Simulation summary

compound  space group  case  functional  remark  result
YF3(010)  -  reaction Y* + F* + Sn(acac)2(g) → Y(acac)* + SnF(acac)(g) at a top Y atom (originally bonded to 8 F), 1.66 nm^2 surface supercell  r²SCAN+rVV10  not checked against measurements  ΔE_uptake of the ligand -0.31 eV
a-InGaZnO4 cooled at a rate of 3 × 10¹² K/s  -  O atom (bonded to 2 In and 1 Zn; 2.94 Å from the defect) at an O vacancy holding one H (charge -1; as H on metal; the missing O was bonded to 2 Ga and 1 Zn; nearest metals Zn at 1.4 Å, Ga at 1.4 Å, Ga at 2.0 Å, Zn at 3.4 Å and Zn at 3.7 Å)  HSE06 on r²SCAN geometries  such values missed their lab check; a learned potential made the glass; it may ionize in a larger cell; metals trap two of the electrons, and in HSE06 such forms are almost never as stable as charge +1  C_Q(¹⁷O) 6.21 MHz
clean Pt(111)  -  one impact of a neutral 14.3 eV Xe atom, configuration of maximum force on the projectile, approach at 45° from perpendicular, extrapolated incoming path passing two first-layer Pt atoms at 0.94 and 1.90 Å, target temperature 0 K  RPBE on r²SCAN geometries  not checked against measurements; one trajectory, not a mean  E_pot relative to the resting slab plus the isolated projectile 6.17 eV
monoclinic As2Se3  P21/c  C on As's site, on the 4e site with 3 Se neighbours at a mean 2.42 Å  HSE  -  nearest-neighbor C-Se distance (charge state +1) 1.84 Å; carbon displacement from the lattice site in the +1 charge state 0.93 Å; nearest-neighbor C-Se distance (charge state 0) 1.87 Å; carbon displacement from the lattice site in the 0 charge state 0.99 Å; nearest-neighbor C-Se distance (charge state -1) 1.82 Å; carbon displacement from the lattice site in the -1 charge state 1.07 Å
HCO(ad) → CH(ad) + O(ad) on Co/Si-terminated CoSi(100) precovered with 13.7 × 10¹⁴ Si atoms/cm²  -  cell cross-section 1.17 nm^2  optB88-vdW//rev-vdW-DF2  the same calculation in rev-vdW-DF2 missed its lab check on clean surfaces' barriers; the barrier may be far too high, as the path may not begin at the reactant's lowest pose; the clean surface's value is doubtful  transition-state destabilisation relative to the clean surface, both energies referenced to the gas (positive = less stable) -0.14 eV
carbon (C)  Fd-3m, cubic  [100] tensile test at a constant confining pressure of 4 GPa, other stresses relaxed, stress and strain measured from the hydrostatically compressed state  r²SCAN  -  volume change at 1% tensile strain 0.8 %; volume change at 2.5% tensile strain 2.0 %; volume change at 5% tensile strain 4.2 %; volume change at 7.5% tensile strain 6.5 %; volume change at 10% tensile strain 8.8 %; volume change at 12.5% tensile strain 11.3 %
Al(SiH3)⁺ + SiH3 + 2e⁻ channel in electron ionization of gas-phase Al(SiH3)2  -  -  PBE0-D3(BJ)//ωB97X-D3(BJ)  not checked against measurements  thermodynamic threshold (T = 0 K) 9.11 eV
alpha-aluminum(III) oxide  -  C-on-Al substitution complexed with a N-on-O substitution, charge 0, C1 symmetry, local vibrational mode: the 3rd highest of 3  HSE06 at r²SCAN's lattice  its lab check passed, but had no case like this  vibrational frequency in the harmonic approximation 1022 cm⁻¹
molybdenum (Mo)  Im-3m, cubic  biaxial tension, εxx = εyy, σzz = 0, z ⊥ (110)  r²SCAN  -  interatomic distance of the Mo-Mo neighbours stretched most by the load at 0% biaxial strain 3.151 Å; interatomic distance of the Mo-Mo neighbours stretched most by the load at 0.8% biaxial strain 3.177 Å; interatomic distance of the Mo-Mo neighbours stretched most by the load at 2% biaxial strain 3.214 Å; interatomic distance of the Mo-Mo neighbours stretched most by the load at 4% biaxial strain 3.277 Å; interatomic distance of the Mo-Mo neighbours stretched most by the load at 6% biaxial strain 3.340 Å; interatomic distance of the Mo-Mo neighbours stretched most by the load at 8% biaxial strain 3.404 Å
SrZn5  P6/mmm, hexagonal  geometry optimized at the r²SCAN level  r²SCAN + SOC + Boltzmann transport with a constant relaxation time  the same calculation in r2SCAN missed its lab check on Hall coefficients for a constant mean free path  ordinary Hall coefficient for B ∥ a and ωcτ ≪ 1 at 295 K (RH < 0 for electrons) 0.318 ×10⁻¹⁰ m³/C; low-field ordinary RH (295 K, H ∥ c) 1.04 ×10⁻¹⁰ m³/C; direction-averaged ordinary low-field Hall coefficient RH at 295 K (negative for electrons) 0.559 ×10⁻¹⁰ m³/C
gas-phase abstraction Co(tmeda)Cl2 + CH3 → Co(CH3N(CH3)CH2CHN(CH3)CH3)Cl2 + CH4  -  tmeda: tetramethylethylenediamine  ωB97X-D3(BJ)  -  first reactant's reacting C–H bond length 1.11 Å; C–H Mayer bond order in the first reactant (reacting bond) 0.93; net charge on the Co atom in reactant 1 by Hirshfeld partitioning 0.26 e; C Hirshfeld charge (reaction site, first reactant) -0.02 e
gaseous CoCp(CO)2⁺  -  cation of: dicarbonyl(cyclopentadienyl)cobalt  ωB97M-V//ωB97X-D3(BJ)  -  multiplicity of the electronic ground state 2
isolated system of one neutral iron atom and one neutral thallium atom  -  lowest-energy state found, classical scattering from the repulsive branch, as a function of c.m. collision energy  scalar-relativistic ωB97M-V  not checked against measurements  momentum transfer cross-section σmt at a collision energy of 100 eV 4.77 Å²; momentum transfer cross-section σmt at a collision energy of 300 eV 2.96 Å²; momentum transfer cross-section σmt at a collision energy of 1000 eV 1.64 Å²; momentum transfer cross-section σmt at a collision energy of 3000 eV 0.910 Å²
amorphous In-Ga-Zn oxide (In:Ga:Zn = 1:2:1)  -  Zn atom (bonded to 4 O; 3.33 Å from the defect) at an O vacancy (charge +2; the missing O was bonded to 3 Ga; nearest metals Ga at 2.5 Å, Ga at 2.7 Å, Ga at 3.3 Å, Zn at 3.3 Å and Zn at 3.4 Å)  r²SCAN  such values missed their lab check; a learned potential made the glass; includes a lasting rearrangement of the glass; the sign means little, as η is near 1  zinc-67 quadrupolar coupling C_Q 27.1 MHz; η (EFG) 0.94
random fcc Ag0.5Au0.5 alloy with an intrinsic stacking fault on (111)  -  no solute enrichment or depletion  r²SCAN  this method missed its lab check  SFE 26.7 mJ/m²
CoBr2  P-3m1  -  rev-vdW-DF2  open d shells are described poorly without a U  top of the phonon spectrum, neglecting LO/TO splitting 195 cm⁻¹; phonon zero-point energy 0.022 eV atom⁻¹; vibrational contribution to the molar entropy at 298 K, per mole of formula units 125.1 J/(mol K)